DFT results

DFT (LDA) predicts that Tl<sub>4</sub>BiO<sub>2</sub>F<sub>3</sub> (P4/nmm, tetragonal) has a formation energy of -1.47 eV/atom.
r²SCAN+U gives FeP<sub>2</sub>O<sub>7</sub> (C2, monoclinic) a formation energy of -2.04 eV/atom.